{"formula": "(10-10)-oriented Ag3F4 surface", "sg": "P63/m", "case": "Ag-terminated, with F beneath", "xc": "r2SCAN", "isotropic part of the surface stress tensor (positive for tension) [N/m]": 0.9}
{"formula": "(100)-oriented ZnSrAsF surface", "sg": "P4/nmm", "case": "ZnSrAsF-terminated, with ZnSrAsF beneath", "xc": "r2SCAN", "isotropic part of the surface stress tensor (positive for tension) [N/m]": 0.1}